First-principles data

ωB97X-D3(BJ) predicts that the gas-phase formation of W(CH₃)₃(NH₂)₃ and CH₄ from W(CH₃)₄(NH₂)₂ and NH₃ by protonolysis has a d(W-C) for the reacting bond of reactant 1 of 2.14 Å, a W–C Mayer bond order in the first reactant (reacting bond) of 1.08, a Hirshfeld charge of W in the first reactant of 0.66 e, a d(H–N) of the reacting bond in the second reactant of 1.01 Å and a H-N Mayer BO (reacting bond, reactant 2) of 1.00.